{"formula": "dissociative ionization of gaseous FeCl by electron impact to give Fe + Cl⁺ + 2 e⁻", "xc": "r²SCAN-D4//ωB97X-D3(BJ)", "remark": "not checked against measurements; a ground state's spin is unsure", "thermodynamic threshold energy at 0 K [eV]": 16.92}
{"formula": "a-SiO2 slab with 4.1 surface OH per nm²", "case": "reaction O-H* + HBpin → O-B(pin)* + H2 (HBpin = pinacolborane), 1.45 nm² supercell", "xc": "optB88-vdW//r²SCAN+rVV10", "remark": "not checked against measurements; one patch of a glass that a learned potential made; the slab has a lower form", "reaction energy before product desorption, relative to the separated reactants [eV]": -1.06, "energy of the separated products relative to the separated reactants [eV]": -0.98, "gaseous product desorption energy [eV]": 0.09}
{"formula": "AlF3 in its bulk form", "sg": "R-3c", "case": "etch reaction AlF3(s) + 3 HI(g) → AlI3(g) + 3 HF(g)", "xc": "ωB97M-V//r²SCAN+rVV10", "remark": "only r2SCAN+rVV10 has a lab check's verdict", "ΔE_overall per atom removed [eV]": 4.22}
{"formula": "reaction SiH2FBr(g) → SiH2F(g) + Br(g)", "xc": "CCSD(T)//ωB97X-D3(BJ)", "remark": "not checked against measurements", "bond dissociation energy at 0 K [eV]": 4.11}
{"formula": "amorphous GaZnO_x (Ga/Zn = 5/1)", "case": "O atom (bonded to 2 Ga and 2 Zn; 2.83 Å from the defect) at an O vacancy holding one H (charge +1; as H on metal; the missing O was bonded to 3 Ga; nearest metals Ga at 2.0 Å, Ga at 2.4 Å, Ga at 2.5 Å, Ga at 3.1 Å and Zn at 3.5 Å)", "xc": "DFT-r2SCAN", "remark": "such values missed their lab check; a learned potential made the glass", "NQCC C_Q for ¹⁷O [MHz]": -3.44, "η (EFG)": 0.51}
{"formula": "Ru(0001), with a quarter layer of O in hcp hollows (2×2)", "case": "O atom (bonded to 3 Ru of the surface) of adsorbed atomic O, coverage 0.99 per nm²", "xc": "r²SCAN ΔSCF on r²SCAN+rVV10 geometries", "remark": "not checked against measurements; a bond of the surface opens", "oxygen 1s core-electron binding energy shift (ΔCEBE) from O bonded to 2 H in gaseous H2O, after addition of the work function of the surface without adsorbate [eV]": -4.64, "initial-state component of the O 1s XPS chemical shift with respect to O coordinated by 2 H in gaseous H2O, after addition of the adsorbate-free substrate's work function [eV]": 1.80, "relaxation contribution to the O 1s chemical shift relative to O bonded to 2 H in the free H2O molecule, after addition of the adsorbate-free substrate's work function [eV]": -6.44}
{"formula": "wurtzite AlN", "sg": "P63mc", "case": "Sr at the Al position, lowest formation energy configuration for each q", "xc": "DFT-HSE06", "remark": "not checked against measurements", "(0/-) acceptor level above the valence band [eV]": 1.30, "pressure derivative of the (0/-1) level position above the valence-band maximum [meV/GPa]": 5, "d[EC − ε(0/-1)]/dP [meV/GPa]": 39}
{"formula": "Ca + Ir system (two neutral atoms in free space)", "case": "head-on approach along the lowest potential curve found, at the stated c.m. energy", "xc": "scalar-relativistic PBE0", "remark": "not checked against measurements", "r_min at 300 eV [Å]": 0.846, "r_min at 1000 eV [Å]": 0.623, "r_min at 3000 eV [Å]": 0.442}
{"formula": "bare NiAl(110)", "case": "Ti atom (bonded to 4 N, and to 2 Ni of the surface) of intact adsorbed Ti(NMe2)4, coverage 1.08 per nm²", "xc": "PBEsol ΔSCF on r²SCAN+rVV10 geometries", "remark": "its lab check passed, but had no case like this; its calibration, in a metal, may not carry over; less sure for a transition metal in a compound", "Ti 2p3/2 core-electron binding energy (CEBE) from EF on a scale anchored to one measured line [eV]": 455.20}
{"formula": "surface reaction CH3OH(ads) + Cl(ads) → CH3O(ads) + HCl(ads) on Rh(111) bearing 6.0 preadsorbed Cl per nm²", "case": "surface cell area 1.01 nm²", "xc": "RPBE//rev-vdW-DF2", "remark": "the clean surface's value is doubtful", "transition-state energy relative to that on the clean surface, both referenced to the gas phase [eV]": 0.59}
{"formula": "a Si dangling bond (backed by two Ge and one Si) near the interface of HfO2/SiO2 on Si0.75Ge0.25(001) strained to Si", "case": "0.6 Å into the Si0.75Ge0.25 from interface 4, the lower (001) face of Si0.75Ge0.25 against SiO2, total charge 0, reaction: Si• + H2 → Si-H + H", "xc": "HISS + transition-state theory with a kT/h prefactor", "remark": "one path at one site in one model; the released atom ends up bonded, not free; an end point may not be fully relaxed; more than one step, with one saddle converged; the same calculation in HSE06 missed its lab check", "log10(k_forward [s⁻¹]), ZPE included, at 125 °C": 1.4, "log10(k_forward [s⁻¹]), ZPE included, at 400 °C": 6.4}
{"formula": "Pt", "sg": "Fm-3m", "case": "Ti substituting for Pt at an intrinsic stacking fault (ISF) on (111)", "xc": "RPBE on r²SCAN geometries", "remark": "not checked against measurements", "E_seg at the site nearest the fault plane, negative for binding [eV]": -0.021, "E_seg at the most stable site near the fault, negative for binding [eV]": -0.056}
{"formula": "reaction 5 Ta(CH3)3Cl2(g) + 32 SiHCl3(g) → Ta5Si3(s) + 15 SiCl3CH3(g) + 14 SiCl4(g) + 27/2 H2(g) + 5 HCl(g)", "xc": "ωB97M(2) with measured sublimation enthalpies and rev-vdW-DF2's formation energy of the solid", "remark": "the same calculation in ωB97M-V missed its lab check", "ΔrH(298 K) [eV]": -13.21}
{"formula": "otherwise H-covered Si(001)-2×1", "case": "band of the antisymmetric Si-H stretch of SiH3 bonded to Si (2 modes per cell) at the reacting site after the step Si2H6(g) → SiH3* + SiH3* (at the two atoms of one dimer (bare Si and bare Ge)), 2.4 nm² cell", "xc": "r²SCAN+rVV10", "remark": "not checked against measurements; this method's intensities are noisy on Si and Ge, and weak ones by twofold or more; the product may have lower forms", "surface-normal component of the infrared intensity per cell [km/mol]": 13}
{"formula": "the reaction HCOOH* → HCOO* + H* on W(110)", "xc": "r²SCAN+rVV10//rev-vdW-DF2", "remark": "not checked against measurements", "energy of reaction with all species adsorbed separately [eV]": -1.24}
{"formula": "the reaction Ni(Cp)* → Ni(cyclo[CCHCHCHCH])* + H* on Ni(111)", "xc": "harmonic transition-state theory on RPBE//rev-vdW-DF2", "remark": "the barrier may be too low, as DFT didn't follow the whole path", "log10 k_fwd (s⁻¹) at 200 °C": -0.7, "log10 k_fwd (s⁻¹) at 300 °C": 1.6, "log10 k_fwd (s⁻¹) at 400 °C": 3.2, "log10(k_rev/s⁻¹) at 300 °C, per site at unit coverages": 8.4}
{"formula": "alpha-Ga2O3", "case": "B at the Ga position, each chemical potential set to the energy per atom of the pure element", "xc": "rev-vdW-DF2 with HSE06 band edges", "remark": "not checked against measurements", "E_form (EF at midgap) [eV]": 0.08, "energetically most favorable charge state, Fermi level halfway between VBM and CBM [e]": 0.00}
{"formula": "HNMe2 adsorbed on hydroxylated monoclinic ZrO2(-111), with 4.5 bridging OH per nm²", "case": "molecularly adsorbed at 0.75 per nm²", "xc": "rev-vdW-DF2//r²SCAN+rVV10", "remark": "not checked against measurements", "binding energy to the surface (negative if bound) [eV]": -1.22}
{"formula": "the reaction Ni(CO)4* → Ni(CO)3* + CO* on Ni/Si-terminated NiSi(111) precovered with 2.6 H per nm²", "case": "1.16 nm² cell", "xc": "harmonic transition-state theory on RPBE//rev-vdW-DF2", "remark": "only an estimate, as no saddle converged; may be too fast, as any rise to the separated fragments isn't counted", "log10 of the reactive uptake coefficient at 300 °C, excluding site blocking by the layer": -10.6}
{"formula": "gas-phase dissociative ionization e⁻ + Mo(NtBu)2(OH) → Mo(NtBu)(OH)⁺ + NtBu + 2 e⁻", "xc": "PBE0-D3(BJ)//ωB97X-D3(BJ)", "remark": "not checked against measurements", "thermodynamic threshold energy at 0 K [eV]": 11.28}
{"formula": "monoclinic As2Se3", "case": "N at the Se position, 4e site, 2 × As at avg. 2.41 Å, all Δμ = 0 vs. the pure elements", "xc": "DFT-HSE06", "remark": "not checked against measurements", "E_form (EF at midgap) [eV]": 1.83, "energetically most favorable charge state, Fermi level halfway between VBM and CBM [e]": -1, "E_form at the VBM (q = +1) [eV]": 1.66, "E_form at the VBM (q = -1) [eV]": 2.86}
{"formula": "FE PbTiO3 (tetragonal, P4mm, (001) orientation) between the Rh-terminated faces of two RhAl(001) electrodes shorted together", "case": "17 cation layers, TiO2-terminated, CsCl-type RhAl strained to match the film, abrupt interfaces, single domain, layers numbered from the interface the polarization points away from", "xc": "r²SCAN+rVV10", "remark": "not checked against measurements; the electrode is strained by up to 7.8%", "Bader charge averaged over the cations in cation plane 7 [e]": 2.30, "Bader charge averaged over the cations in cation plane 8 [e]": 1.43, "Bader charge averaged over the cations in cation plane 9 [e]": 2.30, "Bader charge averaged over the cations in cation plane 10 [e]": 1.43, "Bader charge averaged over the cations in cation plane 11 [e]": 2.30, "Bader charge averaged over the cations in cation plane 12 [e]": 1.43}
{"formula": "polar Pca2₁ phase of HfO2 with 3.12 cat.% Sr and compensating vacancies on 1.56% of O sites", "case": "uniform switching with polar-spacer interchange, (111) film, ε_biax = +1%, one quasirandom Hf31SrO63 cell", "xc": "r²SCAN+rVV10", "remark": "another path to the same state is lower", "volume per cation site at the transition state [Å3]": 35.27, "calculated VBM–CBM gap (at the transition state) [eV]": 4.24}
{"formula": "monoclinic (P21/c) HfO2 with Al on 3.12% and Gd on 3.12% of cation sites and compensating vacancies on 1.56% of O sites", "case": "zero external stress, random alloy modelled by one Hf30AlGdO63 SQS", "xc": "DFT-PBEsol", "remark": "not checked against measurements", "min(apc, bpc, cpc) [Å]": 5.109, "intermediate pseudocubic lattice constant [Å]": 5.174, "longest pseudocubic lattice constant [Å]": 5.262}